Simulation summary

Task: estimate the PBEsol+DMFT at 600 K with U = 5 eV, paramagnetic result for ZnRu2O4 (Fd-3m) (u: 5.0, double counting: following, kelvin: 600).
Answer: paramagnet's gap by DMFT 0.0 eV, mass enhancement by DMFT 2.3, electronic heat capacity coefficient γ by DMFT, per formula unit 88.0 mJ/(mol K²), paramagnet's largest lasting local moment along one axis by DMFT 0.7 μB and largest instantaneous local moment along one axis by DMFT 1.39 μB

Q: What does DFT-r2SCAN give for RbRh2Sb2 (I4/mmm)?
A: The energy of formation is -0.56 eV per atom.

Q: What does DFT-r2SCAN give for TiVO4 (Cm)?
A: The energy of formation is -2.97 eV per atom.

Task: estimate the DFT-r2SCAN result for LiCo5 (P-62m).
Answer: density 7.82 g/cm³, energy above competing phases 142 meV/atom, cohesive energy 4.06 eV/atom and states at Fermi level 0.76 per eV per atom